Calculated properties

compound, symmetry, case, theory, remark, result
WTeMoO9, "P3m1, no. 156", -, PBE, doubtful, hole mass (harmonic mean over directions) 1.564 m_e
ZrNCl, R-3m, "sheet, 1 layer", LDA, -, hole mass (harmonic mean over directions) 3.096 m_e
SrCaC2O6, "R-3, no. 148", -, LDA, -, hole mass (harmonic mean over directions) 2.395 m_e; energy of mixing from CaCO3 and SrCO3 in the R-3c structure -4.183 meV/atom
TiSn2SiO8, "C2/m, no. 12", -, PBE, -, hole mass (harmonic mean over directions) 1.661 m_e
rubidium palladium mercury iodide (Rb2PdHgI6), "I4/mmm, no. 139", -, LDA, doubtful, hole mass (harmonic mean over directions) 1.292 m_e
Mg2CdZnS3O, "Pm, no. 6", -, r2SCAN, -, hole mass (harmonic mean over directions) 0.707 m_e
ordered GeTe0.5Se0.5, -, two-dimensional structure, revPBE, -, hole mass (harmonic mean over directions) 0.252 m_e
beryllium cadmium mercury telluride (Be2Cd2HgTe5), "R3m, no. 160", -, r2SCAN, -, hole mass (harmonic mean over directions) 0.246 m_e
zinc cadmium tin oxide (ZnCd3Sn2O8), "Pm, no. 6", -, PBE, -, hole mass (harmonic mean over directions) 2.820 m_e
HfSn2N4, P21/m, -, PBEsol, doubtful, hole mass (harmonic mean over directions) 1.634 m_e
Be2BrCl3, Cm, -, r2SCAN+D3(BJ), -, hole mass (harmonic mean over directions) 3.543 m_e; energy of mixing from BeBr2 and BeCl2 in the Ibam structure 2.464 meV/atom
InS, P63/mmc, -, PBE+D3(BJ), -, hole mass (harmonic mean over directions) 0.261 m_e
ordered Sc0.8In0.2N, "C2/m, no. 12", -, PBEsol, -, hole mass (harmonic mean over directions) 0.510 m_e; shear modulus (Hill average) 140.6 GPa; Young's modulus (Hill average) 343.4 GPa
magnesium cadmium zinc selenide (MgCdZn3Se5), "Imm2, no. 44", -, LDA, -, hole mass (harmonic mean over directions) 0.247 m_e
ordered Na0.75Li0.25H, "Pm-3m, no. 221", -, PBEsol, -, hole mass (harmonic mean over directions) 0.959 m_e; shear modulus (Hill average) 23.68 GPa; Young's modulus (Hill average) 55.02 GPa; highest zone-centre vibration of the computed cell 913.9 cm⁻¹
SrY2B2O7, R32, -, PBEsol, -, hole mass (harmonic mean over directions) 3.687 m_e
lanthanum scandium oxide (La3ScO6), "R3, no. 146", -, PW91, -, hole mass (harmonic mean over directions) 2.005 m_e
K10Au2AsP3, "P3m1, no. 156", -, PBEsol, doubtful, hole mass (harmonic mean over directions) 2.231 m_e
Cs2SnBr5Cl, "I4mm, no. 107", -, PBEsol, doubtful, hole mass (harmonic mean over directions) 1.079 m_e
ordered Al0.5Ga0.5P, "Cm, no. 8", -, r2SCAN+D3(BJ), -, hole mass (harmonic mean over directions) 0.293 m_e
NaLi2N3C3O3, "Cm, no. 8", -, PBE, doubtful, hole mass (harmonic mean over directions) 2.514 m_e
Cd6Mg5HgS6Te6, "P31m, no. 157", -, PBEsol, -, hole mass (harmonic mean over directions) 0.282 m_e; energy of mixing from CdHgSTe and CdMgSTe in the P3m1 structure 16.26 meV/atom
scandium aluminum indium oxide (ScAlIn2O6), "R3, no. 146", -, r2SCAN, -, hole mass (harmonic mean over directions) 1.603 m_e
MgSn2PbO4, I4mm, -, PBE+D3(BJ), doubtful, hole mass (harmonic mean over directions) 1.583 m_e